formula, symmetry, system, functional, remark, result
hydrogen interstitial defect in amorphous In-Ga-Zn oxide of metal composition In:Ga:Zn = 3:2:1, -, 174-atom sample no. 1, HSE06 + transition-state theory with r²SCAN prefactors, "a learned potential made the glass; the activation energy is too high, to judge by measurements", "log10 of the defect's diffusivity in cm²/s (charge +1, at 100 °C) -16.5; log10 of the defect's diffusivity in cm²/s (charge +1, at 200 °C) -13.4; log10 of the defect's diffusivity in cm²/s (charge +1, at 300 °C) -11.4; log10 of the defect's diffusivity in cm²/s (charge +1, at 400 °C) -10.0"
gas-phase protolysis Pt(CH3)2(cod) + H2O2 → Pt(CH3)(OOH)(cod) + CH4, -, "cod: 1,5-cyclooctadiene", r²SCAN-D4//ωB97X-D3(BJ), the same calculation in ωB97M-V missed its lab check on activation energies, "activation enthalpy at 298 K (from separated reactants, singlet path) 84.7 kJ/mol"
CTi, "Fm-3m, no. 225", "Cl at a vacancy trap on the C sublattice, Cl next to 6 Ti and 12 C, including the vacancy's formation, Cl taken from HCl with release of H2, removed C referred to the pure element", r²SCAN, not checked against measurements, solution energy (without zero-point energy) 1.34 eV; solution energy (with zero-point energy) 1.36 eV
hydroxylated anatase TiO₂(001) surface (4.7 terminal OH/nm²), -, "surface Ti atom (bonded to 5 O, and to Cl of the adsorbate; 1.6 Å below the adsorbate-free surface's top heavy atom; one of 3 alike) beside intact adsorbed ZrCl4, coverage 0.78 per nm²", r²SCAN ΔSCF on r²SCAN+rVV10 geometries, "its lab check passed, but had no case like this; the real surface's full reconstruction is left out; its calibration, in a metal, may not carry over; less sure, as electrons probably drifted into a level that the hole pulls down; less sure for a transition metal in a compound", "core-level Ti 2p3/2 binding energy (from the vacuum level of the adsorbate-free surface, calibrated to one measured line) 463.35 eV"
(101) face of α-cristobalite (SiO₂) bearing 4.9 single silanols (≡Si–OH) per square nanometre, -, "reaction OH* + AcOH → OAc* + H2O (surface group's replacement), 1.63 nm² cell", r²SCAN+rVV10, -, length of the new Si-O bond in the product 1.66 Å
reaction Ti(N(CH3)2)2Cl2* → Ti(CH3NCH2)(N(CH3)2)Cl2* + H* on Si-terminated C54-TiSi2(111) precovered with 17.6 Ti per nm², -, 1.36 nm² cell, harmonic transition-state theory on optB88-vdW//rev-vdW-DF2, "the same calculation in rev-vdW-DF2 missed its lab check on clean surfaces' barriers; the program warned about an electronic state; an adsorbed state may be short-lived; it may split as it lands; may be too fast, as any rise to the separated fragments isn't counted", log10 of the forward rate constant in s⁻¹ (200 °C) 8.7; log10 of the forward rate constant in s⁻¹ (300 °C) 9.5; log10 of the forward rate constant in s⁻¹ (400 °C) 10.0
diffusion of the pair of substitutional Mo and a vacancy on Al sites along the Σ5 (310)[001] symmetric tilt grain boundary in CsCl-type IrAl, -, -, GGA-PBEsol, not checked against measurements, migration barrier (along [1-30]) 5.12 eV
β-Si3N4(0001) with 6.0 OH and 6.0 NH per nm², -, "C atom (bonded to 3 H and Al; one of 3 alike) of intact adsorbed AlMe3, coverage 0.67 per nm²", HSE06 ΔSCF on r²SCAN+rVV10 geometries, "its lab check passed, but had no case like this; the surface is metastable, as it has a lower form", "core-level C 1s binding energy (from the vacuum level of the adsorbate-free surface, calibrated to one measured line) 288.50 eV"
bare Ta(110), -, "Cl atom (bonded to 3 Ta of the surface; one of 2 alike) of reacted BCl3 (split into BCl (on Ta) and 2 × Cl (on Ta)), coverage 0.81 per nm²", RPBE ΔSCF on r²SCAN+rVV10 geometries, "its lab check passed, but had no case like this; other products may be lower", "core-level Cl 2p3/2 binding energy (from the Fermi level, calibrated to one measured line) 199.65 eV"
"Gd-substituted Pbca Hf₀.₇₅Zr₀.₂₅O₂ (antipolar orthorhombic), Gd/(all cations) = 12.5%, compensating O vacancy site fraction = 3.12%", -, "stress-free, one quasi-random Hf21Zr7Gd4O62 cell", r²SCAN+rVV10, -, volume per cation site 34.11 Å³
hexagonal La₂O₃, -, "defect pair of hafnium at the lanthanum position and hydrogen in an interstitial position, in its lowest form at each charge", DD-r²SCAN, not checked against measurements, lowest principal value of the elastic dipole (positive if it expands the crystal) (charge 0) -5.3 eV; middle principal value of the elastic dipole (positive if it expands the crystal) (charge 0) -2.8 eV; highest principal value of the elastic dipole (positive if it expands the crystal) (charge 0) 2.6 eV
gas-phase conversion of IrHF₅ to IrH₂F₄ via protonolysis by H₂ with release of HF, -, -, transition-state theory with Eckart tunneling on ωB97M-V//ωB97X-D3(BJ), "this method missed its lab check on rates; one step's saddle wasn't found in DFT; needs a change of spin, so may be far slower; a far lower saddle may exist; a path in another spin may be far faster; strong spin-orbit coupling is left out", "log10 of the rate constant in cm³ molecule⁻¹ s⁻¹ (100 °C, doublet path, high-pressure limit) -31.3; log10 of the rate constant in cm³ molecule⁻¹ s⁻¹ (200 °C, doublet path, high-pressure limit) -27.4; log10 of the rate constant in cm³ molecule⁻¹ s⁻¹ (300 °C, doublet path, high-pressure limit) -24.6; log10 of the rate constant in cm³ molecule⁻¹ s⁻¹ (400 °C, doublet path, high-pressure limit) -22.6"
O vacancy near the interface of HfO₂/SiO₂ on Si(001), -, "2.8 Å into the amorphous HfO2 from interface 3, the second interface of SiO2 with HfO2, at a site bonded to 4 Hf", HSE, one site in one model; one charge is only metastable; the defect moves or rebonds away from this site; a nearby site is lower; a lower state of another sort isn't counted; a lower structure may be missing; this method missed its lab check; includes rebonding, vertical level above valence band of Si (charge +2 to +1) 2.06 eV; mass-weighted displacement ΔQ between the charge states (+2/+1) 16.4 amu^½ Å
polar orthorhombic (Pca21) ZrO2 with Al on 6.25% of the cation sites and H on 3.12% of the anion sites, -, "stress-free, one quasi-random Zr30Al2O62H2 cell, uniform polarization reversal with the polar and spacer layers swapping roles", GGA-PBEsol, not checked against measurements, "switching barrier 39.0 meV per formula unit; energy of the reversed state relative to the start, with the dopants left in place 29.4 meV per formula unit; spontaneous polarization (half the charge switched along c) 47.2 μC/cm²"
C₂H₂ on the Al-terminated (10-11) surface of Ni₂Al₃, -, -, detailed balance with unit sticking on rev-vdW-DF2, this method missed its lab check on binding energies, log10 of the desorption rate constant in s⁻¹ (200 °C) -13.5; log10 of the desorption rate constant in s⁻¹ (300 °C) -8.2; log10 of the desorption rate constant in s⁻¹ (400 °C) -4.4
otherwise bare InAs(110), -, "reaction H2(g) + CH3* → H* + CH4(g) (exchange with a surface group; the molecule's H atom bonds to the surface group's C atom, and the rest of the molecule stays on the surface) at a surface In atom, a neighbouring As bears H, 1.57 nm² cell", transition-state theory on HSE06-D3(BJ)//r²SCAN+rVV10, not checked against measurements, "log10 of the rate of crossing the barrier in s⁻¹ (from the gas at 1 Torr, per free site, 400 °C) -6.1; log10 of the rate of crossing the barrier in s⁻¹ (from the gas at 1 Torr, per free site, 550 °C) -4.4; log10 of the rate of crossing the barrier in s⁻¹ (from the gas at 1 Torr, per free site, 700 °C) -3.2"